Simulation summary

- K₃Lu(O₂)₃ (P6̄2m): HSE06 theoretical bandgap 4.07 eV
- SrCeN₂ (Pmmm): DD-r2SCANH with spin-orbit coupling theoretical bandgap 0.87 eV
- Y₂CoGa₈ (P4/mmm): r²SCAN total magnetic moment per atom 0.00 Bohr magnetons per atom
- Na₂SrTa₂O₇ (I4mm): r²SCAN enthalpy of formation -2.93 eV atom⁻¹